Computed values

amorphous SiO2 with 4.1×10¹⁴ OH/cm², reaction O-[C3H9Si]* + HfCp(NMe2)3 → O-Hf(C5H5)(NMe2)2* + [C3H9Si]NMe2 (HfCp(NMe2)3 = (cyclopentadienyl)tris(dimethylamido)hafnium) at a full inhibitor layer of (dimethylamino)trimethylsilane (bound by SiMe3(NMe2) + H* → SiC3H9* + C2H7N; 2.8 per nm²), less one molecule per cell,, 1.45 nm² supercell by optB88-vdW//r2SCAN+rVV10 (remark: not checked against measurements; one patch of a glass that a learned potential made; the slab has a lower form) -> ETS relative to the separated reactants 1.65 eV, energy barrier with respect to the adsorbed state 2.68 eV, adsorbed-product state energy with respect to the isolated reactants 0.59 eV, net reaction energy with reactants and products at infinite separation -0.27 eV
second transition state in the aqueous cleavage of the Ge-O bond of Ge(OH)F2-OGe(OH)3 (a cluster model of GeO2) by acid hydrolysis with H3O⁺, 3 further explicit waters, etchant at 1 mol/L, associative path; at this point: Ge-O forms by ωB97M-V/SMD//B3LYP-D4 -> WBI of the Ge–O bond to the leaving group 0.69, intrinsic atomic orbital (IAO) charge on the Ge center 1.81 e, IAO charge on the leaving O -0.92 e, Wiberg bond index of the forming Ge–O bond 0.14
4H-SiC in P63mc, Si on C's site next to interstitial O, 4H polytype, charge +2, C1 symmetry, atom: the defect's Si, with 1 O, 2 C and 3 Si as neighbours by r2SCAN -> single-atom spring constant k_max along the stiffest direction with all other atoms clamped 33.2 eV/Å², on-site IFC (intermediate axis, other atoms fixed) 26.0 eV/Å², minimum principal value of the onsite force-constant tensor Φii (all other atoms clamped) 11.5 eV/Å²
R3m InGaZnO4 with 25% of the In atoms replaced by Y (3.1×10²¹ cm⁻³), crystal with Ga and Zn in separate layers, periodic array of neutral dopants, at the undoped r2SCAN lattice, site symmetry 3m by r2SCAN (remark: not checked against measurements) -> average Y nearest-neighbor distance 2.257 Å, minimum nearest-neighbor bond length d_min of Y 2.240 Å, largest distance from Y to a nearest neighbor 2.275 Å, deviation of the yttrium position from the ideal site 0.12 Å, average first-shell distance around the replaced atom in the undoped lattice 2.188 Å
Ir in Fm-3m, freestanding [110]-oriented nanowire, 0.82 nm in diameter,, 10 atoms per period by RPBE on rescaled r2SCAN geometries (remark: functionals differ widely on its moments) -> maximum atomic magnetic moment 0.17 μB, minimum local magnetic moment (negative if antiparallel to the largest) 0.03 μB, signed sum of atomic magnetic moments in the 10-atom cell 0.92 μB
CH2NH* → CH2* + NH* on the Si-terminated (10-11) surface of hexagonal MoSi2 by RPBE//rev-vdW-DF2 -> activation barrier relative to the adsorbed reactant 1.44 eV, energy of the activated complex relative to the reactant in the gas phase 0.11 eV
SnBr4 in the solid state, crystal of discrete molecules packed in P21/c, 4 f.u. in the primitive cell by r2SCAN-D4//rev-vdW-DF2 (remark: the same calculation in rev-vdW-DF2 missed its lab check on differences between like compounds) -> electronic sublimation energy (no vibrational corrections) 56.2 kJ mol⁻¹, latent heat of sublimation at 298 K 51.3 kJ mol⁻¹, DFT-D4 dispersion term in the electronic sublimation energy 36.2 kJ mol⁻¹
gaseous FeOBr, name: bromooxoiron by B2GP-PLYP-D3(BJ)//ωB97X-D3(BJ) (remark: not checked against measurements) -> IE_v 10.63 eV, EA_v 2.40 eV, adiabatic EA 2.48 eV, anion vertical electron detachment energy (VEDE) 2.56 eV